DFT results

Calculations on the gas-phase dissociative electron attachment e⁻ + Se(NH2)(NHtBu) → Se(NH2)⁻ + NHtBu with PBE0-D3(BJ)//ωB97X-D3(BJ) (remark: not checked against measurements) yield a thermochemical reaction threshold ΔE(0 K) of 0.85 eV.

Calculations on the reaction O-ZnMe* + H2O → O-Zn(OH)* + CH4 (co-reactant's ligand exchange; following O-H* + ZnMe2 → O-ZnMe* + CH4; the grafted Zn is bonded to one O and one OH of the surface) on hydroxylated rutile-phase SnO2(110) bearing 4.7 terminal and 4.7 bridging OH groups per nm² (A = 1.29 nm² per surface cell) with rev-vdW-DF2//r2SCAN+rVV10 (remark: not checked against measurements; sensitive to the slab's thickness) yield an adsorption energy of the reactant before it reacts (negative values mean binding) of -0.71 eV and a reaction energy from separated reactants to separated products, best site found of -0.41 eV.

Calculations on the aqueous cleavage of the Si-N bond of SiF3-NHSiH3 (a cluster model of silicon nitride) by OH⁻ (4 further explicit waters, etchant at 1 mol/L, an alternative to the lowest path found, associative path) with ωB97M-V/SMD//B3LYP-D4 (remark: this method missed its lab check; ωB97M-V's Si-N barriers are far below those from measured etch rates) yield an effective activation Gibbs energy at 25 °C (maximum rise above the lowest preceding minimum, reactants included) of 59.9 kJ mol⁻¹.

Calculations on an ordered monolayer of the carboxylic acid C7H6O2 (R-COOH → RCOO* + ½ H2, R = phenyl) on bare tetragonal W2N(001), of the β-Mo2N type (3.64 molecules per nm², 2 per cell) with rev-vdW-DF2 (remark: not checked against measurements) yield a Φ_bare of 4.23 eV.

Calculations on the ligand transfer Cl* + Sn(acac)2 → acac* + SnCl(acac), which hands acac to a top Ni atom (originally bonded to 5 Cl) on (10-14) facet of NiCl2 (surface area of 1.44 nm² per cell) with ωB97M-V//r2SCAN+rVV10 (remark: r2SCAN+rVV10 missed its lab check on barriers; a lower path may exist; crowded by its periodic images; no saddle was found; the barrier may be largely the molecule's release from another site) yield a ΔE‡ relative to the adsorbed state of 1.37 eV.

With RPBE ΔSCF on r2SCAN+rVV10 geometries, we obtain for an Al atom (in C4H10AlO; bonded to O and C, and to 2 W of the surface) of the adsorbed product of the step AlMe2(OiPr) → AlMe(OiPr)* + Me* on bare W(110) slab (0.88 nm⁻² coverage) (remark: not checked against measurements; the product may have lower forms) a core-level Al 2p3/2 binding-energy shift (relative to Al bonded to O and 2 C in gaseous AlMe2(OiPr), after adding the adsorbate-free surface's work function) of -1.93 eV.

Calculations on the transition state of the gas-phase ligand exchange SiHCl3 + In(CH3)3 → SiHCl2CH3 + In(CH3)2Cl (singlet path) with ωB97X-D3(BJ) yield a length of the Si-Cl bond being cleaved of 2.14 Å, a Mayer bond order for the Si-Cl bond being cleaved of 0.90, a length of the In-C bond being cleaved of 2.33 Å, a Mayer bond order for the In-C bond being cleaved of 0.51, a r(Si–C) for the bond being formed of 2.27 Å and a Si–C Mayer bond order (forming bond) of 0.60.

Calculations on the Al-Zr pair (AlSi–ZrSi) in α-quartz silicon dioxide (charge 0, spin 1/2, about C1 symmetry, nucleus: O with 1 Si at 1.61 Å and 1 Al at 1.73 Å, 2.39 Å from the atom with the most spin) with PBEsol on HSE06 geometries (remark: HSE06, which gave the structure, may spread the hole too far) yield a ¹⁷O Fermi contact term of -19.7 MHz, an anisotropic ¹⁷O hyperfine coupling constant b (A∥ = a + 2b) of -44.2 MHz, a ¹⁷O quadrupole coupling constant of 3.71 MHz and a spin-up minus spin-down electron count in the atom's Voronoi cell of 0.279 electrons.